- PrNdPm2N4 (P2/m): DFT-r2SCAN m$_{e}$* at 2° from [10−1] 0.13 m_e, electron mass transverse to that direction 0.12 m_e
- Zn4Ta2O9 (P-1): DFT-r2SCAN electron effective mass along a direction 16° from the reciprocal axis c* 1.5 m_e, effective mass m$_{n}$* for electrons 18° away from the a axis 7.6 m_e, m$_{e}$* at 8° from the (010) plane normal 23 m_e
- Tl$_{5}$Te$_{2}$Br (I4/mcm): r²SCAN+rVV10 m$_{e}$* in the ab plane 0.26 m_e, m$_{e}$* along c 0.21 m_e
- K2TiBr4Cl2 (C2/m): r²SCAN+rVV10 electron effective mass m$_{e}$* along the b direction 1.6 m_e, m$_{e}$* along c 2.3 m_e, m$_{e}$* (⊥ bc) 41 m_e
- IrHgTlF$_{6}$ (P-31c): DFT-r2SCAN m$_{e}$* in the ab plane 1.9 m_e, m$_{e}$* along c 1.9 m_e
- CoCs$_{2}$Br$_{4}$ (P2$_{1}$/m): r²SCAN+U+rVV10 electron mass 13° off the c-axis 36 m_e
- NpAu$_{2}$K$_{2}$Se$_{4}$ (C2/m): r²SCAN+rVV10 conduction-band effective mass 9° off the bc-plane normal 3.7 m_e, electron effective mass m$_{e}$* along the b direction 6.4 m_e, electron mass 9° off the c-axis 11 m_e
- Sc(NH3)Br3 (P-1): r²SCAN+rVV10 m$_{e}$* at 16° from [11−1] 3.6 m_e, m$_{e}$* at 11° from [1−1−1] 11 m_e, effective mass m$_{n}$* for electrons 22° away from the a axis 12 m_e
- AuRb$_{6}$Br$_{3}$Cl$_{2}$ (C2/m): r²SCAN+rVV10 electron effective mass m$_{e}$* along the b direction 0.42 m_e, m$_{e}$* along c 1.5 m_e, m$_{e}$* (⊥ bc) 5.5 m_e
- Sc$_{2}$CeRb$_{3}$Se$_{6}$ (C2/m): r²SCAN+rVV10 electron effective mass m$_{e}$* along the b direction 0.78 m_e, conduction-band effective mass 4° off the bc-plane normal 0.82 m_e, electron mass 4° off the c-axis 1.0 m_e
- Ac2MnFeO6 (Cmmm): r²SCAN+U m$_{e}$* along c 0.64 m_e, electron effective mass along [100] 1.9 m_e, electron effective mass m$_{e}$* along the b direction 2.3 m_e
- NpI$_{2}$F (R3m): r²SCAN+rVV10 m$_{e}$* in the ab plane 5.5 m_e, m$_{e}$* along c 28 m_e